First-principles data

[GW (G₀W₀@PBE)] 3C-silicon carbide (#216), -3% biaxial strain in (001), no Poisson relaxation: theoretical E_g^dir = 5.652 eV [lab value: unstrained SiC (cubic, F-43m): smallest direct gap 6.0 eV (300 K)]
[PET-OMAD-S (machine-learned potential)] Ca2TiGeN4 (#82): E_f = -1.09 eV/atom
[HSE06@PBE] Bi4PO4Cl (C2/m): theoretical E_g^dir = 0.998 eV
[HSE06@PBE] RbNaO (#129), under an applied pressure of 1.5 GPa: theoretical E_g^dir = 2.604 eV